First-principles data

According to RPBE//rev-vdW-DF2, CH$_3$I surface species on a Ni$_2$Al$_3$(10$\bar{1}$1) slab with aluminum termination (remark: the same calculation in rev-vdW-DF2 missed its lab check on binding energies) has a harmonic free energy of adsorption at 10 Pa (200 °C) of 0.86 eV, a harmonic free energy of adsorption at 10 Pa (300 °C) of 1.07 eV and a harmonic free energy of adsorption at 10 Pa (400 °C) of 1.27 eV.